First-principles data

bare cubic TaN(100), distorted, reaction Hf(NMe2)3* → Hf(NMe2)2* + NMe2* (further dissociation; following Hf(NMe2)4 → Hf(NMe2)3* + NMe2*; the grafted Hf is bonded to one N of the surface), 1.54 nm² cell; r2SCAN+rVV10 (remark: its electronic state is in doubt; the ideal slab's distortion is peculiar to this cell); TS bond length of the Hf–N bond that is cleaved 3.14 Å; lower bound on the TS imaginary frequency 196 cm^-1